{"formula": "diffusion of the interstitial N along the coincidence interface of Si-terminated NiSi2(111) with Si-terminated 3C-SiC(111)", "case": "matched at 9:13 surface cells, rotated by 13.9°, SiC strained by 2.9% and 2.9%", "xc": "RPBE", "remark": "the same calculation in r2SCAN missed its lab check; an idealized interface", "ΔEm ([-101]) [eV]": 1.70, "ΔEm ([1-21]) [eV]": 1.70, "lowest-direction migration energy relative to bulk [eV]": 1.37, "migration barrier in the easiest direction minus the bulk's, plus the segregation energy [eV]": -0.46}
{"formula": "tetragonal TiSrO3", "sg": "I4/mcm", "case": "Ag_Ti center, charge -2, spin 1/2, about Ci symmetry, nucleus: O with 1 Ti at 1.76 Å, 1 Ag at 2.24 Å and 3 Sr at 2.50 to 3.01 Å, 2.24 Å from the atom with the most spin, mean of 2 alike", "xc": "HSE06", "remark": "some of the distortion may be the host's own", "Np↑ − Np↓ in the atom's PAW sphere [electrons]": 0.009}
{"formula": "clean Rh(111)", "case": "Cl atom (bonded to 3 Rh of the surface; one of 2 alike) of reacted MoOCl4 (split into Cl2MoO (on Rh) and 2 × Cl (on Rh)), adsorbed at an areal density of 1.01/nm²", "xc": "r2SCAN on r2SCAN+rVV10 geometries", "remark": "other products may be lower", "Cl Bader charge (ground state) [e]": -0.40, "Bader charge of Cl with the core hole (hole charge included) [e]": 0.00, "number of electrons gained by the adsorbate on core-hole formation from Bader analysis, which overestimates the charge transfer": 0.68, "spread of the Cl 2p3/2 initial-state shifts across like atoms (highest minus lowest) [eV]": 0.06}
{"formula": "amorphous-phase In2O3", "case": "O atom (neighbours In at 2.08 Å (which has 5 O), In at 2.16 Å (5 O), In at 2.23 Å (5 O), In at 2.24 Å (4 O); 2.61 Å from the defect) at an O vacancy (charge 0; the missing O was bonded to 4 In; nearest metals In at 1.7 Å, In at 2.0 Å, In at 2.3 Å, In at 2.7 Å and In at 3.4 Å)", "xc": "LAK with a full core hole on r2SCAN geometries", "remark": "such values missed their lab check; a learned potential made the glass", "chemical shift of the O K absorption edge onset vs. the same atom with the defect absent [eV]": -0.15, "shift of the intensity-weighted mean energy of the O K-edge absorption vs. the same atom with the defect absent [eV]": 0.17}
{"formula": "O in-diffusion at Si-terminated C54 TiSi2(111)", "case": "axes a < b < c, the most weakly bound atom of an adsorbed layer of 4.4 O atoms/nm² (3 per cell), with the others left on the surface, from its most stable site up to 2.15 Å deep to that 2.15 to 4.3 Å deep", "xc": "r2SCAN+rVV10 on rescaled rev-vdW-DF2 geometries", "remark": "not checked against measurements; the clean surface is partly reconstructed; metastable, as a structure with a displaced host atom lies lower; not the effective barrier, as the route passes a lower minimum that would trap the atom", "energy of the saddle point relative to the starting site, without zero-point energy [eV]": 1.43}
{"formula": "GaAs", "case": "Si_Ga-Va_As pair, charge +1, spin 1/2, about Cs symmetry, nucleus: Ga with 3 As at 2.49 to 2.59 Å, 3.73 Å from the atom with the most spin, mean of 2 alike", "xc": "HSE06", "remark": "this charge is never the stable one; the isotropic part lacks core polarization", "principal value of A(⁶⁹Ga) closest to zero [MHz]": 254, "intermediate-magnitude principal value of the ⁶⁹Ga hyperfine tensor [MHz]": 260, "⁶⁹Ga principal hyperfine coupling constant (largest in magnitude) [MHz]": 285}
{"formula": "the third intermediate in the aqueous cleavage of the Si-O bond of Si(NH2)3-OSiH3 (a cluster model of silicon oxynitride) by HF with HCl", "case": "3 further explicit waters, etchant at 1 mol/L, its parts already together, associative path; at this point: adduct", "xc": "ωB97M-V/SMD//B3LYP-D4", "WBI(Si–O_leaving)": 0.57, "charge of the central Si in Knizia's intrinsic atomic orbital scheme [e]": 1.79, "q_IAO(leaving O) [e]": -1.04, "WBI(Si–F, new bond)": 0.48}
{"formula": "rock salt-type AlN:Mg,Mo (6.25% Mg, 2.08% Mo, relative to all cations)", "case": "fully relaxed Al44Mg3MoN48 supercell, one special quasi-random structure", "xc": "r2SCAN+rVV10", "remark": "this method missed its lab check", "total energy relative to the wurtzite structure [meV per formula unit]": 246.9}
{"formula": "ordered Hf0.5Zr0.5O2", "sg": "Cmmm", "case": "Pt_Hf center", "xc": "HSE06", "minimum Pt–O interatomic distance in charge state +2 [Å]": 1.94, "off-center displacement of Pt (charge state +2) [Å]": 0.00, "minimum Pt–O interatomic distance in charge state +1 [Å]": 1.95, "off-center displacement of Pt (charge state +1) [Å]": 0.00, "minimum Pt–O interatomic distance in charge state 0 [Å]": 2.02, "off-center displacement of Pt (charge state 0) [Å]": 0.00}
{"formula": "V2N", "sg": "P-31m", "case": "Sb_i center", "xc": "optB86b-vdW on r2SCAN geometries", "remark": "not checked against measurements", "dissolution energy of Sb, referenced to bulk Sb [eV]": 6.93}
{"formula": "interstitial H in amorphous In-Ga-Zn oxide (In:Ga:Zn = 3:1:1)", "case": "168-atom sample no. 3, Fermi level at the conduction band minimum, against ½H2", "xc": "HSE06", "remark": "a learned potential made the glass; the activation energy is too high, to judge by measurements; corrected for the glass's own relaxation", "ΔEf(min) + ΔEm(long-range) for charge state +1 [eV]": 0.00}
{"formula": "a-InZnO (In:Zn = 1:5)", "case": "Zn atom (bonded to 4 O; 2.62 Å from the defect) at interstitial H (charge +1; as a hydroxyl; nearest metals Zn at 2.4 Å, Zn at 2.5 Å, Zn at 2.5 Å, Zn at 2.6 Å and In at 2.7 Å)", "xc": "LAK on r2SCAN geometries", "remark": "such values missed their lab check; a learned potential made the glass", "C_Q(⁶⁷Zn) [MHz]": 30.8}
{"formula": "α-quartz SiO2", "case": "S_O-Va_O pair, ground-state configuration in each charge state", "xc": "HSE06", "remark": "not checked against measurements", "formation energy relative to the unstrained crystal at -1.5% hydrostatic volume strain, defect charge 0 [meV]": 30, "formation energy relative to the unstrained crystal at +1.5% hydrostatic volume strain, defect charge 0 [meV]": -28, "strain-induced shift in formation energy under -2% in-plane biaxial strain on (001), charge state q = 0 [meV]": 79, "strain-induced shift in formation energy under +2% in-plane biaxial strain on (001), charge state q = 0 [meV]": -78, "ΔE_form (-1% strain, uniaxial stress ∥ [100], q = 0, most stable orientation) [meV]": -17, "ΔE_form (+1% strain, uniaxial stress ∥ [100], q = 0, most stable orientation) [meV]": -65}
{"formula": "CH3 adsorbed on Al/Ir-terminated IrAl(110) precovered with 9.8 F per nm²", "case": "1.02 nm² cell", "xc": "rev-vdW-DF2", "remark": "the surface itself rearranges; the layer rearranges into a higher form than its reference, and a lower one may exist; an adsorbed state may be short-lived; the layer has a lower arrangement that the search missed; the search may have missed a lower arrangement of the layer; may include a further rebuilding of the surface", "closest C(ads)–Ir(surf) contact [Å]": 2.24, "closest C(ads)–Al(surf) contact [Å]": 2.36, "closest H(ads)–Al(surf) contact [Å]": 2.03, "largest C-H bond length inside the adsorbate [Å]": 1.13}
{"formula": "a-InGaO (In:Ga = 1:1)", "case": "O atom (bonded to 3 In and 1 Ga at 1.88 to 2.28 Å), undefected host, quenched structure no. 5", "xc": "r2SCAN with semicore states", "remark": "such values missed their lab check; a learned potential made the glass; the sign means little, as η is near 1", "C_Q (e²qQ/h) of ¹⁷O [MHz]": -2.96}
{"formula": "Pca2_1 ZrO2:(La,Sc) with 6.25% La and 6.25% Sc on the cation sublattice and 3.12% charge-compensating V_O on the O sublattice", "case": "stress-free, single Zr28La2Sc2O62 special quasirandom structure, collective polarization reversal through the Pbcm intermediate with oxygen crossing the cation planes", "xc": "r2SCAN+rVV10", "remark": "this method missed its lab check; a more distorted form of the stress-free polar phase is lower; real films switch at far lower fields", "intrinsic Ec from the steepest slope of the path (forward) [MV/cm]": 15.2, "intrinsic Ec from the steepest slope of the path (backward) [MV/cm]": 19.2}
{"formula": "vitreous Hf2Si2O5N2", "case": "one He atom", "xc": "r2SCAN+rVV10", "remark": "not checked against measurements; a learned potential made the glass", "median Ea for permeation (highest transition state on the easiest route through the glass vs. the free gas, n = 5 cells) [eV]": 0.85, "permeation barrier height ΔE‡ + ΔZPE (highest point of the easiest path through the glass minus the free gas, median of 5 cells) [eV]": 0.91}
{"formula": "initially bare Si(100), with buckled dimers (p(2×2)), after adding 13.5 F per nm²", "case": "one impact of a neutral 25 eV Cl atom, incident along the normal, aimed at a point 0.1 Å from the highest Si atom, on a line that passes 1.30 Å from F 0.8 Å above the top and 1.50 Å from F 0.6 Å above the top, slab at 0 K, depths below the host's highest atom, negative above it", "xc": "r2SCAN molecular dynamics", "remark": "one trajectory, not a mean", "lattice kinetic energy of the slab at time 58 fs [eV]": 14.40, "lattice kinetic energy of the slab at time 99.3 fs [eV]": 7.92, "lattice kinetic energy of the slab at time 140.2 fs [eV]": 8.20, "lattice kinetic energy of the slab at time 182 fs [eV]": 9.30, "lattice kinetic energy of the slab at time 263.6 fs [eV]": 9.37, "lattice kinetic energy of the slab at time 303.8 fs [eV]": 10.06}
{"formula": "Al2Pt", "sg": "Fm-3m", "case": "Mo_Al center, chemical potentials bounded by the elemental phases or spontaneous vacancy formation, competing compounds not considered", "xc": "optB86b-vdW on r2SCAN geometries", "remark": "not checked against measurements", "dissolution energy of Mo from bulk Mo (Pt-rich) [eV]": 1.08, "dissolution energy of Mo from bulk Mo (Al-rich) [eV]": 2.41}
{"formula": "zinc-blende InP", "sg": "F-43m", "case": "O on P's site next to S on P's site, charge +1, spin 1/2, about Cs symmetry, nucleus: P with 4 In at 2.55 to 2.58 Å, 2.58 Å from the atom with the most spin, mean of 2 alike", "xc": "HSE06", "remark": "this charge is never the stable one; the isotropic part lacks core polarization", "isotropic ³¹P hyperfine coupling constant [MHz]": 117, "anisotropic part of the ³¹P hyperfine tensor, (A∥ − a_iso)/2 [MHz]": 14.2}
{"formula": "reaction Ir(MeCp)(cod)* → Ir(MeCp)* + cod* on Ir(111) precovered with 5.0 O per nm²", "case": "1.61 nm² cell, cod: 1,5-cyclooctadiene", "xc": "harmonic transition-state theory on RPBE//rev-vdW-DF2", "remark": "the barrier may be too high, as the path starts above the reactants' lowest state; DFT didn't follow the whole path; may be too fast, as any rise to the separated fragments isn't counted; the reactant is unbound in this method, so this means little", "base-10 logarithm of the forward reaction rate constant in s⁻¹ at 200 °C": -17.6, "base-10 logarithm of the forward reaction rate constant in s⁻¹ at 300 °C": -12.2, "base-10 logarithm of the forward reaction rate constant in s⁻¹ at 400 °C": -8.3}
{"formula": "O atom in an interstitial position near the boundary between orthorhombic Hf0.5Zr0.5O2(100) and amorphous SiO2", "case": "located 0.5 Å inside the amorphous SiO2 layer from interface 2, coordinated by 1 O + 1 Zr at charge 0 and by 1 Hf + 1 Si + 1 Zr at charge -2", "xc": "HSE06", "remark": "one site in one model; a metastable level; the defect moves or rebonds away from this site; this method missed its lab check", "defect charge transition energy (0/-1) above the valence band edge of orthorhombic Hf0.5Zr0.5O2 [eV]": 1.72, "(0/-1) thermodynamic charge transition level referenced to the conduction-band minimum of orthorhombic Hf0.5Zr0.5O2, positive downward [eV]": 3.85, "0/-1 trap level above the valence band edge of amorphous SiO2 [eV]": 2.18, "separation between the amorphous SiO2 conduction-band edge and the 0/-1 trap level, EC − Et [eV]": 5.29, "defect charge transition energy (-1/-2) above the valence band edge of orthorhombic Hf0.5Zr0.5O2 [eV]": 1.61, "(-1/-2) thermodynamic charge transition level referenced to the conduction-band minimum of orthorhombic Hf0.5Zr0.5O2, positive downward [eV]": 3.95}
{"formula": "CH3 on the Al/Co-terminated (110) surface of CoAl at an initial Al(CH3) coverage of 7.7 nm⁻²", "case": "in-plane cell area 0.91 nm²", "xc": "rev-vdW-DF2", "adsorption-induced work function shift Δφ [eV]": -0.15, "upper end of the adsorbate's harmonic vibrational spectrum [cm-1]": 2949}
{"formula": "AlN", "case": "Ge_Al-N_i pair, charge -1, spin 1/2, about Cs symmetry, nucleus: Al with 4 N at 1.89 to 1.91 Å, 2.72 Å from the atom with the most spin, mean of 2 alike", "xc": "HSE06", "remark": "this charge is never the stable one; the isotropic part lacks core polarization", "isotropic ²⁷Al HFCC [MHz]": -11.3, "²⁷Al anisotropic hyperfine constant b (A∥ = a + 2b) [MHz]": 2.68}
{"formula": "a-InZnO (In:Zn = 1:1)", "case": "In atom (bonded to 6 O at 2.10 to 2.34 Å), undefected host, quenched structure no. 6", "xc": "r2SCAN with semicore states", "remark": "such values missed their lab check, which had only other elements; a learned potential made the glass", "¹¹⁵In quadrupole coupling C_Q (eQV_zz/h) [MHz]": -272}
{"formula": "the reaction SiH3N(CH3)2* → N(CH3)2* + SiH3* on Si-terminated NiSi2(111) precovered with 5.2 CH2CHCH2 per nm²", "case": "1.15 nm² cell", "xc": "optB88-vdW//rev-vdW-DF2", "remark": "the same calculation in rev-vdW-DF2 missed its lab check on clean surfaces' barriers; the surface itself rearranges; the layer has a lower arrangement that the search missed; the barrier may be too high, as the path starts above the reactants' lowest state; the search may have missed a lower arrangement of the layer; the path may rise further; only an estimate, as no saddle converged", "activation energy from the adsorbed reactant [eV]": 2.56}
{"formula": "Ti", "sg": "P63/mmc", "case": "unsupported (0001) film with a thickness of 0.46 nm, made, 2-layer slab", "xc": "PBEsol on rescaled r2SCAN geometries", "remark": "this method missed its lab check on elements' work functions", "electron work function [eV]": 4.29}
{"formula": "substitutional carbon on the silicon site in the vicinity of the polar-face 4H-SiC/SiO2 interface", "case": "4.9 Å into the amorphous SiO2 from interface 1, the Si face, (0001), of 4H-SiC against SiO2, at a site bonded to 4 O, Fermi level at the VBM of 4H-SiC, against graphite and Si", "xc": "HSE06", "remark": "one site in one model; not checked against measurements", "formation energy for a defect charge of 0 [eV]": 6.89}
{"formula": "Cl* on Si-terminated PtSi(011) (b < a < c) pre-covered with 17.7 Pt nm⁻²", "case": "in-plane cell area 1.58 nm²", "xc": "r2SCAN+rVV10//rev-vdW-DF2", "remark": "the same calculation in rev-vdW-DF2 missed its lab check on clean surfaces", "Ead (negative = bound) [eV]": -3.20, "adsorption energy difference from the bare surface (positive if weaker) [eV]": 0.81}
{"formula": "AlH(CH3)2I* → AlH(CH3)2* + I*, Al/Cu-terminated θ-CuAl2(101)", "xc": "harmonic transition-state theory on RPBE//rev-vdW-DF2", "remark": "the barrier may be far too high, as the path may not begin at the reactant's lowest pose", "log10 of the reverse rate coefficient in s⁻¹ per surface site at 300 °C, for unit coverages of the reacting species": 8.6}
{"formula": "amorphous In-Zn oxide (In:Zn = 5:1)", "case": "O atom (neighbours Zn at 2.02 Å (which has 5 O), In at 2.14 Å (6 O), In at 2.24 Å (5 O), In at 2.29 Å (5 O)), defect-free, quenched sample 4, 1 eV broadening, energy scale calibrated to ZnO's measured peak", "xc": "r2SCAN with half a core hole", "remark": "not checked against measurements; a learned potential made the glass", "O K-edge σ_abs at peak 1 of 3 [Mb]": 1.32, "O K-edge XAS peak cross-section (peak 2 of 3) [Mb]": 0.77, "O K-edge NEXAFS cross section at the 3rd of 3 maxima [Mb]": 0.54}
{"formula": "fluorinated monoclinic HfO2(-111), with 18.3 F per nm²", "case": "F atom (in a molecule with no bond to the surface; bonded to Cl; F-Cl 1.60 Å) of intact adsorbed ClF3, coverage 0.76 per nm²", "xc": "r2SCAN ΔSCF on r2SCAN+rVV10 geometries", "remark": "not checked against measurements; the surface is metastable, as it has a lower form; partly dissociated, with a bond stretched by over 18%; a bond of the surface opens", "initial-state part of the F 1s shift (relative to F bonded to Cl in gaseous ClF3, 1.61 Å from its heavy neighbour) [eV]": 1.49}